DFT results

SnGe5 (Pmm2), neutral Ge_Sn defect, Sn-rich limit, 24-atom supercell by r²SCAN+SOC (remark: doubtful: it includes the strain energy of another functional's geometry) → energy of formation -0.2 eV
BaCaMg (I4mm), neutral Va_Ca defect, supercell size: 27 atoms, reference: pure elements by PET-OMat-S (machine-learned potential) → energy of formation 1.0 eV